Within optPBE-vdW, Cs4Pd2Te3Se (C2/m, monoclinic) (Cm order with 0% unlike pairs) (remark: doubtful: it includes the strain energy of another functional's geometry) is found to have a ΔE vs. Pm order of 2.368 meV atom⁻¹. Within HSE06+D3(BJ), VSn2S2Te2Se2 (C2/m, monoclinic) is found to have a magnetic moment per atom of 0.2 μ_B/atom. Ti2NiAl2 (R3m, rhombohedral) was studied in SevenNet-0 (machine-learned potential), where its mean atomic volume equals 15 Å³ per atom. LaFeGa3 (I4mm, tetragonal) was studied in r²SCAN, where its magnetic moment per atom equals 0.5 μ_B/atom.